First-principles data

1. Zr13Fe2 (P-1): r2SCAN formation energy 0.0 eV atom⁻¹
2. NiPd2S2 (Ibam): r2SCAN volume per atom 15 A^3/atom
3. Ba3RhC4 (C2/m, monoclinic): r2SCAN real relative permittivity (n² − k²) at 633 nm 7.8, imaginary part of the relative permittivity at 633 nm 9.5
4. Ti6Fe5 (Immm, orthorhombic): r2SCAN reflectivity for light of wavelength 450 nm 59 %, reflectivity for light of wavelength 550 nm 57 %, reflectivity for light of wavelength 633 nm 57 %, reflectivity for light of wavelength 650 nm 57 %
5. Ag5Si2Te7 (Cc, monoclinic): r2SCAN+rVV10 avg. Bader charge (Ag) 0.14 e, avg. Bader charge (Si) 0.85 e, avg. Bader charge (Te) -0.34 e
6. KMgIrCl6 (P-31c): r2SCAN+rVV10 cohesive energy per atom with spin-orbit coupling (SOC) 3.51 eV atom⁻¹
7. V2Zn3 (I4/mmm, tetragonal): r2SCAN shear modulus G 63.4 GPa, E 160 GPa, ν 0.26, ρ_calc 7.15 g/cm³, inverse volume compressibility 113 GPa, universal anisotropy index A^U 2.2
8. YCrO4F (C2/m, monoclinic): r2SCAN elastic stiffness C44 16.5 GPa, elastic stiffness C55 41.1 GPa, elastic stiffness C66 9.5 GPa, elastic stiffness C15 12.2 GPa, elastic stiffness C25 -5.6 GPa, elastic stiffness C35 7.1 GPa
9. SrAu3Al3 (Pmmn, orthorhombic): r2SCAN formation energy -0.6 eV atom⁻¹
10. C2H2Cl2N2PbS2 (P2_12_12_1, orthorhombic): r2SCAN+rVV10 m*h,b 1.3 m_e, hole mass along the a-axis 4.6 m_e, hole effective mass along the c axis 21 m_e
11. Ba2NpRuO6 (Fm-3m, cubic): r2SCAN+U electron occupation of the 5p subshell per barium atom 5.9, occupied Ba 5p band centre relative to EF -13.05 eV, electron occupation of the 6d subshell per neptunium atom 1.6, occupied Np 6d band centre relative to EF -4.79 eV, electron occupation of the 5f subshell per neptunium atom 3.8, occupied Np 5f band centre relative to EF -2.02 eV
12. Sr2YMnS5 (Cmc21): r2SCAN volume per atom 24 A^3/atom